Computed values

La₂InF (space group P4/nmm, no. 129) by r²SCAN -> average volume per atom 27.6 Å³/atom
Ge₂W₂Mo₃N₄Te₆S₂ (space group P3, no. 143) by HSE -> magnetic moment 0.00 μ_B/atom